Calculated properties

crystal; symmetry; theory; remark; ω_max(Γ) [cm⁻¹]
CsKBi3; Fmmm; PET-MAD-S 1.6 (machine-learned potential); "doubtful: it relaxed to a cell whose proportions differ from the given one's by over 8%; without LO-TO splitting"; 132
TaMnCoAl intermetallic; F4̄3m, #216; GGA-PBEsol; without LO-TO splitting; 338